First-principles data

Be3Se4Zn (space group P63mc) by DFT (r2SCAN) → E_f -0.89 eV/atom
F6NaNb3O5 (space group C2/c) by r²SCANh → E_f -3.15 eV/atom
As8HgMg (space group C2221) by DFT (r2SCAN) → E_f -0.11 eV/atom
CHo4Se3 (space group Cmmm) by DFT (r2SCAN) → E_f -1.75 eV/atom